Simulation summary

* Na4OsH6 (R-3c): r²SCAN shifted to the HSE06 gap with spin–orbit coupling refractive index at long wavelengths 1.88, electronic permittivity 3.53, refractive index at 589 nm 1.95, birefringence at long wavelengths 0.018, birefringence at 589 nm 0.022, Abbe number 17
* TlPbGaF6 (P312): r²SCAN shifted to the HSE06 gap with spin–orbit coupling refractive index at long wavelengths 1.64, electronic permittivity 2.68, refractive index at 589 nm 1.67, birefringence at long wavelengths 0.034, birefringence at 589 nm 0.034, Abbe number 32
* CmPoCl (Pnma): r²SCAN+rVV10 shifted to the HSE06 gap refractive index at long wavelengths 2.99, electronic permittivity 8.95, refractive index at 589 nm 3.84, birefringence at long wavelengths 0.119, birefringence at 589 nm 0.291, onset of direct absorption at 1 per μm 1.97 eV
* lanthanum niobate (P2/c): r²SCAN shifted to the HSE06 gap refractive index at long wavelengths 2.09, electronic permittivity 4.39, refractive index at 589 nm 2.14, birefringence at long wavelengths 0.133, birefringence at 589 nm 0.147, Abbe number 35 [measured: LaNbO4 (fergusonite, C2/c): refractive index = 2.094 (single crystal, middle principal value)]
* Cu$_2$Cs$_2$SeS (Amm2): r²SCAN+rVV10 shifted to the HSE06 gap refractive index at long wavelengths 2.03, electronic permittivity 4.11, refractive index at 589 nm 2.19, birefringence at long wavelengths 0.356, birefringence at 589 nm 0.592, onset of direct absorption at 1 per μm 2.61 eV
* Cs2Bi2Ga2O7 (P-3m1): r²SCAN shifted to the HSE06 gap refractive index at long wavelengths 1.83, electronic permittivity 3.33, refractive index at 589 nm 1.87, birefringence at long wavelengths 0.038, birefringence at 589 nm 0.046, Abbe number 26
* Sb2Se3 (P21/m): r²SCAN+rVV10 shifted to the HSE06 gap refractive index at long wavelengths 4.35, electronic permittivity 19.0, refractive index at 589 nm 4.61, birefringence at long wavelengths 1.451, birefringence at 589 nm 1.414, onset of direct absorption at 1 per μm 0.85 eV [measured: Sb2Se3 (Sb2S3 type, Pnma): electronic permittivity = 15.1 (single crystal, along c, 300 K, infrared reflectivity); Sb2Se3 (amorphous): refractive index = 3.285 (at 1550 nm, ellipsometry)]
* PuYO$_2$Te (I4mm): r²SCAN shifted to the HSE06 gap refractive index at long wavelengths 2.50, electronic permittivity 6.27, refractive index at 589 nm 2.78, birefringence at long wavelengths 0.236, birefringence at 589 nm 0.418, onset of direct absorption at 1 per μm 2.31 eV